DFT results

1. interstitial H near the interface of SiO2 on GaN(1-100), 2.1 Å into the amorphous SiO2 from interface 1, bonded to 1 O at charge +1, bonded to 1 Ga at charge -1: r²SCAN (remark: one site in one model; one charge is only metastable; the H stays a proton, with its electrons on the stack's own atoms; its depth differs with its charge; the same calculation in HSE06 missed its lab check) transition level above valence band of GaN (0/-1) 2.77 eV
2. V_O near the Al2O3/GaN(0001) interface, Ga-face (0001) GaN/a-Al2O3 interface 1, 1.1 Å into the Al2O3: r²SCAN (remark: one site in one model; a metastable level in HSE06; includes a wider rearrangement of the stack; the same calculation in HSE06 missed its lab check) transition level above valence band of GaN (+1/0) 1.76 eV